Ta₂Cr₂C₃ in C2/m, monoclinic was studied in DFT (LDA) (remark: doubtful: it includes the strain energy of another functional's geometry), where its formation energy equals -0.46 eV per atom.